Calculated properties

* CsPrHgSe3 [Cmcm]: HSE06+D3 (remark: 4f moments left out) magnetic moment per atom 0.0 μB/atom